Computed values

amorphous SiO2 with 4.1 OH per 100 Å² of surface, reaction O-H* + RuCp2 → O-Ru(C5H5)* + CpH (RuCp2 = bis(cyclopentadienyl)ruthenium), slab cell with a surface area of 1.45 nm² by HSE06-D3(BJ)//r2SCAN+rVV10 (remark: r2SCAN+rVV10 missed its lab check on barriers; one patch of a glass that a learned potential made; the reference surface relaxed to a lower form; the slab has a lower form) => ETS − E(separated reactants) 0.77 eV